First-principles data

* trigonal CeAgKCl6 [P-31c, trigonal]: r2SCAN+rVV10 dNN(Ce–Cl) 2.64 Å, dNN(Ag–Cl) 2.72 Å, dNN(K–Cl) 3.07 Å
* monoclinic Ga3AuHf2 [Cm, monoclinic]: DFT-r2SCAN mean Bader atomic volume of hafnium 15.4 Å3, mean Bader atomic volume of gold 23.1 Å3, mean Bader atomic volume of gallium 17.0 Å3
* Ta2CrB6 [P6/mmm]: DFT-r2SCAN local magnetic moment on Cr 2.40 μ_B
* La5PdAg2 [Pbam]: DFT-r2SCAN V/N 30 Å³/atom
* tetragonal GaIn4Zn [I422, tetragonal]: DFT-r2SCAN plasma frequency ωp 8.26 eV, rms Fermi velocity ⟨v_F²⟩^(1/2) 12.2 ×10⁵ m/s, ρ·λ 9.21 ×10⁻¹⁶ Ω m², minimum plasma frequency 8.21 eV, maximum plasma energy ħω_p 8.36 eV, resistivity–mean free path product along the best axis 9.10 ×10⁻¹⁶ Ω m²
* trigonal Ga2Ni2MgY [P-3m1, trigonal]: DFT-r2SCAN imaginary part of the interband dielectric function at 3 eV 9.6, imaginary part of the interband dielectric function at 5 eV 9.0
* triclinic C14H12MnN2O4S [P-1, triclinic]: r2SCAN+rVV10 main component Vzz of the EFG tensor at Mn -3.63 ×10²¹ V/m², EFG asymmetry (Mn) 0.06, magnitude of the Mn quadrupole coupling constant 29.0 MHz, Mn NQR frequency ν_NQR (highest line) 8.68 MHz, main component Vzz of the EFG tensor at S -27.7 ×10²¹ V/m², EFG asymmetry (S) 0.59
* MgF2 [Imma]: DFT-r2SCAN electron effective mass along [001] 0.67 m_0, electron mass parallel to the b-axis 0.67 m_0, electron effective mass along a 0.70 m_0